First-principles data

interstitial hydrogen in low-density amorphous InGaZnO4 (5.53 g/cm³), average over samples by HSE06 (relaxed in HSE06) (remark: a learned potential made the glass; not checked against measurements; the RPA puts such levels lower in energy; some of its traps are shallow in r2SCAN, and may ionise in a larger cell) => trap depth below EC of the (+1/-1) level, with the energetically preferred site taken for each charge -0.33 eV